Calculated properties

We ran r²SCAN on SrLi2GeSe4 in I-42m, No. 121 and found that its orientationally averaged effective hole mass (harmonic average) is 0.660 m0 and its 50th-percentile optical transition energy is 5.910 eV. We ran PBEsol+DMFT on Ti2ZrHfGe8 in Pmm2, No. 25 and found that its largest local d moment surviving at long times in the paramagnet is 0.087 μB, its largest unscreened (instantaneous) d-shell local moment is 1.630 μB and its quasiparticle mass renormalization is 1.069. When TiCuInCl6 in P312, No. 149 (biaxial ε∥ = +0.75%, (0001) plane) is calculated with r²SCAN0, the computed band gap is 2.27 eV. We ran LDA on 2H-YCuO2 in P63/mmc (-3% biaxial strain in the (0001) plane) and found that its average electron effective mass is 0.65 m0. We ran rev-vdW-DF2 on beta-divanadium pentoxide (+1% axial strain in the [010] direction) and found that its orientationally averaged effective hole mass (harmonic average) is 2.471 m0, its ΔE vs. the undeformed cell is 0.787 meV atom⁻¹ and its stress along the uniaxial loading direction (positive for tension) is 2.215 GPa. We ran PET-OMat-S+D3(BJ) (machine-learned potential) on Li4NCl in R-3m, No. 166 (+3% (10-10) biaxial strain, out-of-plane dimension fixed) and found that its ΔE vs. the undeformed cell is 6.848 meV atom⁻¹ and its ⟨σ∥⟩ (tension positive) is 2.922 GPa. We ran LDA on CdNaSi in P4/nmm, No. 129 and found that its average volume per atom is 21.6 Å³/atom. When TiSSe in Cc, No. 9 is calculated with r²SCAN, the crystallographic density Dx is 3.194 g/cm³ and the avg. NN distance rNN is 2.313 Å. When carbon diselenide in Pnma, No. 62 is calculated with LDA, the minimum optical phonon frequency ω_min at the Γ point (imaginary modes negative) is 17.19 1/cm. When Mg2LaSi2 in P4/mmm is calculated with HSE12s, the computed band gap is 0.00 eV. We ran SevenNet-l3i5 (machine-learned potential) on Al2MnBa2O6 in R-3m, No. 166 and found that its minimum optical phonon frequency ω_min at the Γ point (imaginary modes negative) is -102.3 1/cm. When C10H14MgN4O8 in P-1, No. 2 (at 2 GPa) is calculated with HSE06+D3, the maximum distance from N to its first-shell neighbors is 1.325 Å and the volume strain εV is -8.241 %. When SnAu4K4Ge in C2, No. 5 (cell parameters taken from K4Au4SnPb) is calculated with AM05, the density of states N(E) averaged over approximately EF ± 0.2 eV is 0.270 states/eV per atom. When BiLu2O2 in I4/mmm, No. 139 (at 4 GPa) is calculated with HSE, the density of states N(E) averaged over approximately EF ± 0.2 eV is 0.085 states/eV per atom. When W2HfS8 in P-3m1, No. 164 is calculated with HSE06+D3(BJ), the computed lowest direct bandgap is 1.397 eV and the orientationally averaged effective hole mass (harmonic average) is 0.689 m0. We ran rVV10 on C8H8Br4 in P21/c, No. 14 (at 1 GPa) (remark: doubtful) and found that its average electron effective mass is 2.15 m0. We ran LDA on LaScRu2O6 in R3 and found that its density of states N(E) averaged over approximately EF ± 0.2 eV is 0.771 states/eV per atom, its spin polarization near EF is -27.10 % and its maximum atom-resolved spin moment is 0.468 μB. We ran GGA-PBEsol on Ir4VSi5 in P3m1, No. 156 and found that its heat of formation is -0.52 eV atom⁻¹. We ran GAM on TiSi3VC5 in P3m1, No. 156 (cell parameters taken from TiSi3TaC5) and found that its density of states N(E) averaged over approximately EF ± 0.2 eV is 0.265 states/eV per atom, its spin polarization near EF is 18.73 % and its maximum atom-resolved spin moment is 0.772 μB. We ran PET-OMat-S (machine-learned potential) on Al7InAs7Sb in Cm, No. 8 and found that its minimum optical phonon frequency ω_min at the Γ point (imaginary modes negative) is 47.49 1/cm. We ran r²SCAN on W3Zr3C5 in Cm, No. 8 and found that its cell parameter a is 5.525 Å, its b-axis length is 9.554 Å, its c-axis lattice parameter is 5.552 Å, its crystallographic density Dx is 10.65 g/cm³, its avg. NN distance rNN is 2.123 Å and its β angle of the conventional unit cell is 109.6 °. We ran GGA-PBEsol on Sn6CuCo in R-3, No. 148 and found that its minimum optical phonon frequency ω_min at the Γ point (imaginary modes negative) is 33.68 1/cm. We ran MACE-MPA-0 (machine-learned potential) on zinc-blende beryllium telluride (applied [110]–[001] shear of +4.5%) and found that its ΔE vs. the undeformed cell is 7.517 meV atom⁻¹ and its shear stress is 2.304 GPa. We ran GGA-PBEsol on Mg3Be4S3Te4 in R3m and found that its orientationally averaged effective hole mass (harmonic average) is 0.446 m0.